Calculated properties

PtPd12Bi3 (P4/mmm), neutral Pt-on-Pd antisite (site 3 of 5), 32-atom cell by MS0 -> density of states N(E) averaged over approximately E<sub>F</sub> ± 0.4 eV 0.796 states/eV per atom
monoclinic Nb<sub>4</sub>Pd<sub>4</sub>SiGe<sub>3</sub> (Pm, #6) by r2SCAN -> calculated density 9.214 g/cc, average distance from each atom to its closest neighbor 2.526 angstrom, lattice parameter along the a axis 6.541 angstrom, lattice parameter b 3.787 angstrom, unit-cell edge length c 7.591 angstrom, cell angle beta (conventional cell) 90.07 degrees
monoclinic ZrSi<sub>2</sub> (P2<sub>1</sub>/m, #11) by PET-OMAD-S (machine-learned potential) -> shear modulus (VRH average) 93.69 GPa, Hill-averaged Young's modulus 225.4 GPa, Hill-averaged Poisson ratio 0.203, polycrystalline P-wave velocity 7.087 km s⁻¹, polycrystalline transverse sound velocity 4.327 km s⁻¹, θ<sub>D</sub> from elastic constants 561.0 K; vs experiment: ZrSi2 (Cmcm): Poisson's ratio = 0.22, Debye temperature = 678 K; ZrSi2 (orthorhombic, Cmcm): Young's modulus = 234.8 GPa
Ti3B2 (P4/mbm), neutral C interstitial, 30-atom cell by AM05 -> density of states N(E) averaged over approximately E<sub>F</sub> ± 0.4 eV 0.872 states/eV per atom